DFT results

palladium bromide PdBr2 in C2/c, Te_Br center, with 12.5% tellurium by PBE+D3(BJ) => mean distance from the doped site to its 2 nearest neighbours 2.559 Å, change in volume per atom -5.863 %
NiCu2Al3 intermetallic, film, in (10-10) orientation,, parent-cubic {211} orientation, thickness of about 7 Å, with replacement of the outermost aluminum by indium by PBEsol => mean distance to the nearest neighbour 2.469 Å, height between the outermost atoms 6.609 Å, distance from a replaced site to the nearest atom of the rest of the film 2.551 Å
TiGeN2O in Cc by AM05 (remark: doubtful) => mean electron effective mass 2.04 m_e
ordered MgSe0.25Te0.75 in Cm, (0 1 0) slab, thickness t = 9.0 Å by LDA => ionization energy 6.09 eV
W, (1 1 1) slab, thickness t = 10.1 Å by PET-MAD-S 1.6 (machine-learned potential) => surface energy 4.00 J/m2; vs measured: W (Im-3m): mean surface energy 2.9 J/m² (crystal-vapor)
ScNbC2 in R-3m by PBEsol => lowest optical phonon at the zone centre (negative if imaginary) 208.3 cm⁻¹
Zn5SSe3Te in Imm2 by Stillinger-Weber (force field) (remark: without LO-TO splitting) => highest zone-center phonon frequency 429 cm-1
Ti3Pd5 intermetallic in P4/mmm, In_Pd center (next to 5 Pd and 5 Ti), 1 in every 20 substituted by r2SCAN => density of states within about 0.4 eV of the Fermi level 0.695 states/eV per atom
ordered LiTa0.5Nb0.5O3 in R3, Zr_Ta center, 1 in every 4 substituted by PBEsol (remark: doubtful) => substitution energy 1.55 eV
C14 Os2Y, La_Y center, 1 in every 12 substituted by PBEsol => substitution energy 0.96 eV
SnGe2Te3 in Cm by PET-OMAD-S (machine-learned potential) => volume 27.6 Å³/atom
niobium nitride NbN, film, in (11-20) orientation,, roughly 9 angstroms thick by PBE => density of states within about 0.2 eV of the Fermi level 0.536 states/eV per atom